DFT results

According to LAK on r2SCAN geometries, an O atom (bonded to 1 In, 1 Ga and 2 Zn; 3.46 Å from the defect) at an O vacancy (charge 0; the missing O was bonded to 1 In, 1 Ga and 1 Zn; nearest metals In at 1.4 Å, Ga at 1.6 Å, Zn at 2.3 Å, Zn at 2.8 Å and Zn at 3.0 Å) in amorphous InGaZnO4 (remark: such values missed their lab check; a learned potential made the glass) has a ¹⁷O quadrupolar coupling constant C_Q of 2.09 MHz.